First-principles data

r2SCAN + Landauer transport run on Ni impurity at the bcc Mo Σ9 (114)[1-10] symmetric tilt GB, substituting for Mo, 4.75 solute atoms per nm² (remark: this method missed its lab check on pure metals' clean boundaries) finished: ΔRA relative to the clean boundary = 0.157 fΩ m², ASR (area-specific resistance) = 1.05 fΩ m², R̄ = 56.3 %, specific Landauer conductance (per unit area) = 0.5373 ×10¹⁵ S/m²
PBEsol + Landauer transport run on Ag-on-Al substitutional defect at a CsCl-type NiAl Σ5 (310)[001] symmetric tilt CSL boundary, 3.86 solute atoms per nm² (remark: the same calculation in r2SCAN missed its lab check on pure metals' clean boundaries; the solute changed the boundary's structure; may not be converged) finished: ΔRA relative to the clean boundary = 0.113 fΩ m², ASR (area-specific resistance) = 0.669 fΩ m², R̄ = 40.2 %, specific Landauer conductance (per unit area) = 0.6015 ×10¹⁵ S/m²
r2SCAN + Landauer transport run on S-on-Mo substitutional defect at a C11b MoSi2 (112)/[1-10] symmetric tilt boundary, 4.89 solute atoms per nm² (remark: this method missed its lab check on pure metals' clean boundaries; the functionals differ widely on the added resistance; may not be converged; sensitive to the cell, as the crystal has few channels) finished: ΔRA relative to the clean boundary = 17.2 fΩ m², ASR (area-specific resistance) = 32.1 fΩ m², R̄ = 80.7 %, specific Landauer conductance (per unit area) = 0.02514 ×10¹⁵ S/m²
LAK + Landauer transport run on CsCl-type RuAl Σ3 (112)[1-10] symmetric tilt boundary with Ti replacing Ru, 2.29 solute atoms per nm² (remark: the same calculation in r2SCAN missed its lab check on pure metals' clean boundaries; the solute changed the boundary's structure; may not be converged) finished: ΔRA relative to the clean boundary = 0.463 fΩ m², ASR (area-specific resistance) = 1.16 fΩ m², R̄ = 61.3 %, specific Landauer conductance (per unit area) = 0.5286 ×10¹⁵ S/m²
LAK + Landauer transport run on O interstitial at the asymmetric Σ27 (1 -4 1)/(-11 -4 5) grain boundary in fcc Cu (35.4° misorientation), site ranked 83 of 91 from the most stable by a learned potential, 1.23 solute atoms per nm² (remark: the same calculation in r2SCAN missed its lab check on pure metals' clean boundaries) finished: ΔRA relative to the clean boundary = 0.13 fΩ m², ASR (area-specific resistance) = 0.301 fΩ m², R̄ = 25.4 %, specific Landauer conductance (per unit area) = 0.8423 ×10¹⁵ S/m²
LAK + Landauer transport run on interstitial H at the Σ11 (113)[1-10] symmetric tilt grain boundary in L12 Al3Sc, 1.81 solute atoms per nm² (remark: the same calculation in r2SCAN missed its lab check on pure metals' clean boundaries; may not be converged) finished: ΔRA relative to the clean boundary = -0.43 fΩ m², ASR (area-specific resistance) = 1.35 fΩ m², R̄ = 43.5 %, specific Landauer conductance (per unit area) = 0.3225 ×10¹⁵ S/m²
PBEsol + Landauer transport run on C impurity at the hcp Ru (10-13)[1-210] symmetric tilt GB, interstitial, 4.5 solute atoms per nm² (remark: the same calculation in r2SCAN missed its lab check on pure metals' clean boundaries; may not be converged) finished: ΔRA relative to the clean boundary = 0.062 fΩ m², ASR (area-specific resistance) = 0.382 fΩ m², R̄ = 40.0 %, specific Landauer conductance (per unit area) = 1.048 ×10¹⁵ S/m²
PBEsol + Landauer transport run on interstitially N-doped (111) twin boundary in MnP-type NiSi, 0.88 solute atoms per nm² (remark: the same calculation in r2SCAN missed its lab check on pure metals' clean boundaries; may not be converged) finished: ΔRA relative to the clean boundary = -0.040 fΩ m², ASR (area-specific resistance) = 1.43 fΩ m², R̄ = 47.1 %, specific Landauer conductance (per unit area) = 0.3287 ×10¹⁵ S/m²
LAK + Landauer transport run on O-doped Σ7 (321)[-111] symmetric tilt grain boundary of fcc Rh, interstitial, 3.7 solute atoms per nm² (remark: the same calculation in r2SCAN missed its lab check on pure metals' clean boundaries; the solute changed the boundary's structure; may not be converged) finished: ΔRA relative to the clean boundary = -0.047 fΩ m², ASR (area-specific resistance) = 0.448 fΩ m², R̄ = 51.0 %, specific Landauer conductance (per unit area) = 1.139 ×10¹⁵ S/m²
r2SCAN + Landauer transport run on Si substituting for Al at the (211) twin boundary in θ-CuAl2, 2.71 solute atoms per nm² (remark: this method missed its lab check on pure metals' clean boundaries; may include another fault beside the boundary; may not be converged) finished: ΔRA relative to the clean boundary = 0.049 fΩ m², ASR (area-specific resistance) = 0.963 fΩ m², R̄ = 47.8 %, specific Landauer conductance (per unit area) = 0.4963 ×10¹⁵ S/m²
PBEsol + Landauer transport run on S substituting for Si at the (131) twin boundary in C54 TiSi2, 2.74 solute atoms per nm², with a the shortest axis and c the longest (remark: the same calculation in r2SCAN missed its lab check on pure metals' clean boundaries; may not be converged) finished: ΔRA relative to the clean boundary = 0.21 fΩ m², ASR (area-specific resistance) = 2.13 fΩ m², R̄ = 57.0 %, specific Landauer conductance (per unit area) = 0.2676 ×10¹⁵ S/m²
PBEsol + Landauer transport run on Si-doped Σ7 (321)[-111] symmetric tilt grain boundary of fcc Ir, substituting for Ir, 1.21 solute atoms per nm² (remark: the same calculation in r2SCAN missed its lab check on pure metals' clean boundaries; may not be converged) finished: ΔRA relative to the clean boundary = -0.048 fΩ m², ASR (area-specific resistance) = 0.675 fΩ m², R̄ = 57.7 %, specific Landauer conductance (per unit area) = 0.8546 ×10¹⁵ S/m²
LDA + Landauer transport run on fluorite CoSi2 Σ11 (113)[1-10] STGB containing Mn substituted for Si, 2.13 solute atoms per nm² (remark: the same calculation in r2SCAN missed its lab check on pure metals' clean boundaries; what a magnetic solute adds depends strongly on the functional; may not be converged) finished: ΔRA relative to the clean boundary = -0.37 fΩ m², ASR (area-specific resistance) = 1.48 fΩ m², R̄ = 54.6 %, specific Landauer conductance (per unit area) = 0.3687 ×10¹⁵ S/m²
r2SCAN + Landauer transport run on substitutional Ir on the Al site at the 52.2° Σ75 (3 -4 0)/(2 -11 10) asymmetric grain boundary in CsCl-type IrAl, lowest arrangement found, 5.95 antisite atoms per nm² (remark: this method missed its lab check on pure metals' clean boundaries; includes any change in the boundary's own structure; may not be converged) finished: ΔRA relative to the clean boundary = -0.52 fΩ m²